Calculated properties

Compound  Symmetry  Case  Functional  Remark  ²⁹Si HFC A$_{xx}$ (principal value of smallest magnitude) [MHz]  Middle principal silicon-29 HFC value by magnitude [MHz]  Largest-magnitude principal component of A(²⁹Si) [MHz]
diamond cubic silicon  -  complex of a single vacancy and an interstitial lithium atom ($\mathrm{V_{Si}}$–$\mathrm{Li_{i}}$), charge +1, spin 1, about Cs symmetry, nucleus: Si with 4 Si at 2.36 to 2.38 Å, 6.86 Å from the atom with the most spin  HSE06  the isotropic part lacks core polarization  -7.38  -7.84  -15.2
alpha-quartz silica  No. 154  complex of germanium at the silicon position and nitrogen at the oxygen position (GeSi–NO), charge +1, spin 1, about C1 symmetry, nucleus: Si with 3 O at 1.58 Å and 1 N at 1.81 Å, 1.81 Å from the atom with the most spin  HSE06  the isotropic part lacks core polarization  18.8  20.3  20.6
4H-SiC  P63mc  O on C's site next to O on C's site, 4H polytype, charge -1, spin 1/2, on the hexagonal site of C and the hexagonal site of C, about C1 symmetry, nucleus: Si with 1 O at 1.86 Å and 3 C at 1.92 to 1.94 Å, with the most spin  HSE06  the isotropic part lacks core polarization  -238  -241  -313
β-Si3N4  P63/m  P on Si's site next to P on Si's site, charge +1, spin 1/2, about C1 symmetry, nucleus: Si with 4 N at 1.73 to 1.76 Å, 2.94 Å from the atom with the most spin  HSE06  this charge is never the stable one; the isotropic part lacks core polarization  -20.2  -20.4  -22.9
zinc-blende Si$_{0.5}$Ge$_{0.5}$  -  complex of an interstitial hydrogen atom and an interstitial oxygen atom ($\mathrm{H_{i}}$–$\mathrm{O_{i}}$), an ordered alloy, charge 0, spin 1/2, about Cs symmetry, nucleus: Si with 4 Ge at 2.40 Å, 6.0 Å from the atom with the most spin, mean of 2 alike  HSE06  this charge is never the stable one; the isotropic part lacks core polarization  -11.6  -12.0  -18.0